First-principles data

amorphous InGaZnO4 quenched at 270 K/ps, H atom (neighbours In at 1.90 Å (which has 5 O), In at 1.93 Å (4 O); nearest O at 2.42 and 2.45 Å) at interstitial H (charge -1; as H on metal; nearest metals In at 1.9 Å, In at 1.9 Å, Zn at 2.9 Å, Ga at 3.1 Å and Zn at 3.7 Å) by HSE06 on r²SCAN geometries (remark: such values missed their lab check, which had only other elements; a learned potential made the glass; usually not the lowest form at this charge) -> C_Q(²H) 0.050 MHz, asymmetry parameter η of the electric field gradient tensor 0.35